Computed values

- low-density amorphous InGaZnO4 (4.75 g/cm³), O atom (bonded to 1 In, 1 Ga and 1 Zn at 1.81 to 2.08 Å), pristine, quenched model 1: HSE06 on r²SCAN geometries (remark: such values missed their lab check; a learned potential made the glass) ¹⁷O QCC (C_Q) -4.42 MHz